gas-phase protolysis Ir(EtCp)(cod) + N2H4 → Ir(NH2NH)(cod) + EtCpH, EtCpH: 1-ethylcyclopentadiene, cod: 1,5-cyclooctadiene by ωB97X-D3(BJ) → distance between the newly bonded Ir and N atoms in the first product 2.01 Å, Mayer bond order of the new Ir-N bond in the first product 1.26, first product's Hirshfeld charge on iridium 0.14 e, length of the newly formed H–C bond in the second product 1.11 Å, H–C Mayer bond order in the second product (new bond) 0.92
gaseous Ir(NH3)⁻, triplet, in loosely held pieces, anion of: ammineiridium by ωB97X-D3(BJ) → r(Ir-N) 3.547 Å